First-principles data

At the r2SCAN level, bulk GaSb (F-43m) in which 3.12% of the antimony sites are occupied by tellurium (impurity density 5.5×10²⁰ cm⁻³) (ordered neutral dopants, lattice constants fixed at pristine r2SCAN+rVV10 values) (remark: not checked against measurements; rough, as the carriers share unlike valleys) shows a theoretical energy gap change attributable purely to doping-induced lattice strain of -0.049 eV.